At the r2SCAN+rVV10 on r2SCAN geometries level, one excess Au atom in hydrogenated a-Si with 10% H (charge 0, mean over cells) (remark: not checked against measurements; a learned potential made the glass; charge or spin leaves the guest in some cells; a saddle is unconfirmed; a lower path may be missing) shows a barrier to diffuse 10 Å from its lowest-energy site of 1.77 eV. At the r2SCAN meta-GGA level, an La atom inserted into amorphous Ta2O5 (charge +3, mean over cells) (remark: not checked against measurements; a learned potential made the glass; a lower path may be missing) shows a barrier to diffuse 10 Å from its lowest-energy site of 3.38 eV.